Calculated properties

Formula	Symmetry	Case	Theory	Remark	Result
AgAs2In3Te2	P-4m2, no. 115	Sn at the In position (next to 2 As and 2 Te), 1 in every 12 substituted	B1WC	-	largest atomic spin magnetic moment 0.110 Bohr magnetons
MnN3Sr3	Cmcm, no. 63	-	hybrid DFT (HSE06)	-	calculated largest spacing between adjacent energy levels near the Fermi level 1.389 eV; calculated highest occupied to lowest unoccupied eigenvalue gap 1.389 eV; largest atomic spin magnetic moment 1.883 Bohr magnetons
Al2As2InP	P3m1, no. 156	Hg at the Al position (site 4 of 4), 1 in every 16 substituted	SG4	-	calculated largest spacing between adjacent energy levels near the Fermi level 0.772 eV; calculated highest occupied to lowest unoccupied eigenvalue gap 0.000 eV
Pb5Sn2S7	P-1	(001) surface, 9.2 Å film	SOGGA	-	electron affinity (EA) 3.96 eV
Ir2LaO2P2Y	P4mm, no. 99	Se at the P position (site 1 of 2), 1 in every 8 substituted	hybrid DFT (HSE06)	-	density of electronic states g(E) within roughly 0.4 eV on either side of the Fermi level 0.141 states/eV per atom
BPd2	Pnnm, no. 58	Au at the Pd position, 1 in every 16 substituted	DFT (PBEsol)	-	substitution energy 0.99 eV
GeSi6Sn5	Cm, no. 8	neutral Ge on the Si site (site 3 of 6), 36-site supercell	DFT (r2SCAN)	-	density of electronic states g(E) within roughly 0.4 eV on either side of the Fermi level 0.093 states/eV per atom
Ge2InPd7	I4/mmm, no. 139	(100)-oriented surface, 8.0-Å-thick slab	PET-OMAD-S (machine-learned potential)	-	surface energy σ 1.47 J/m2
RhTa2Zr2	I4/mmm, no. 139	(110)-oriented surface, 4.7-Å-thick slab	vdW-DF-C09	-	calculated bandgap 0.00 eV
Ag2In2Sn	P4/mbm, no. 127	(101)-oriented surface, 7.6-Å-thick slab	hybrid DFT (HSE06)	-	work function 4.04 eV
Ba2GeSe4	P21/m, no. 11	Fe at the Ge position, 1 in every 4 substituted	PET-OMat-S (machine-learned potential)	-	substitution energy 0.89 eV
IrCo5Al6	C2/m	Cu substituting for Co (site 1 of 3), 1 in 15	DFT (r2SCAN)	-	density of electronic states g(E) within roughly 0.4 eV on either side of the Fermi level 0.443 states/eV per atom
CNSi2Ti4	P-3m1, no. 164	Ga at the Si position, 1 in every 8 substituted	MS-B86bl	-	density of electronic states g(E) within roughly 0.4 eV on either side of the Fermi level 0.398 states/eV per atom
CrMoN4V2	P3m1, no. 156	(11-20)-oriented surface, 4.1-Å-thick slab	hybrid DFT (HSE06)	-	calculated bandgap 0.00 eV
Rb2S4Zn3	Ibam, no. 72	Sb at the S position, 1 in every 16 substituted	DFT-LDA	-	total magnetic moment per cell 1 Bohr magnetons; largest atomic spin magnetic moment 0.705 Bohr magnetons
TiPdSi	P-62m	-	PET-MAD-S 1.6 (machine-learned potential)	-	lowest optical phonon frequency at Γ (imaginary shown as negative) 116.9 cm-1
CrAl	P4/nmm	(101) surface, 10.6 Å film	DFT (PBEsol)	-	work function 3.95 eV
Ga7AlTe2Se6	P3m1	In substituting for Ga (site 3 of 7), 1 in 28	TASK	-	calculated largest spacing between adjacent energy levels near the Fermi level 1.614 eV; calculated highest occupied to lowest unoccupied eigenvalue gap 1.614 eV
O3OsSr	C2/m, no. 12	(001)-oriented surface, 16.4-Å-thick slab	DFT (PBEsol)	-	VBM depth below vacuum 4.14 eV
GaRu4Zr3	R-3m, no. 166	Sn at the Ga position, 1 in every 4 substituted	r²SCAN-L	doubtful: it includes the strain energy of another functional's geometry	substitution energy 0.04 eV
Ge8SSe2Te5	P1, no. 1	neutral Se-site vacancy (site 2 of 2), 48-site supercell, all Δμ = 0 relative to the elemental phases	MS0	doubtful: it includes the strain energy of another functional's geometry	formation enthalpy 2.33 eV
CuMgPdZr	F-43m, no. 216	(110)-oriented surface, 9.1-Å-thick slab	optB88-vdW	doubtful: it includes the strain energy of another functional's geometry	surface energy σ 1.48 J/m2
HgS3Zn2	P21, no. 4	-	hybrid DFT (HSE06)	-	closest atom–atom distance 2.335 Å
MoTa7	C2/m, no. 12	Hf at the Ta position (next to 8 Ta), 1 in every 28 substituted	DFT (r2SCAN)	-	substitution energy 0.47 eV
Cs2FeH6Na	P-3m1, no. 164	(11-20)-oriented surface, 12.3-Å-thick slab	optPBE-vdW	-	VBM depth below vacuum 2.51 eV
NiTa2F12	P-1	-	r²SCAN+rVV10	-	formation energy per atom -3.27 eV atom⁻¹
CaCuRuSrZn6	Cm, no. 8	-	DFT (PBEsol)	doubtful: the cell and its end members may not have kept one structure	mixing energy relative to Sr2RuCuZn6 and Ca2RuCuZn6 in the C2/m structure 1.152 meV/atom
PbTl2OsO6	R-3	Zr substituting for Tl, 1 in 6	vdW-DF2	doubtful: the cell isn't fully relaxed	total magnetic moment per cell 0.000 Bohr magnetons; largest atomic spin magnetic moment 0.006 Bohr magnetons
rock-salt cadmium monosulfide	Fm-3m, no. 225	Cr at the Cd position, 1 in every 27 substituted	MACE-MPA-0 (machine-learned potential)	-	substitution energy 0.02 eV
dimagnesium tricarbide (Mg2C3)	Pnnm, no. 58	Ni at the Mg position, 25% Ni-doped	WC	-	calculated largest spacing between adjacent energy levels near the Fermi level 0.702 eV; calculated highest occupied to lowest unoccupied eigenvalue gap 0.000 eV
LuCuO3	Pnma	-	hybrid DFT (HSE06)	-	formation energy per atom -2.01 eV atom⁻¹
BaScTe3	C2/m, no. 12	(110)-oriented surface, 11.0-Å-thick slab	HISS+SOC	-	calculated Eg (direct) 1.964 eV